Si: silicon with 2 C added and 4 Si removed, in charge state −2, structure 126a18
functional: DFT (r2SCAN)
net change in energy since the start: -0.84 eV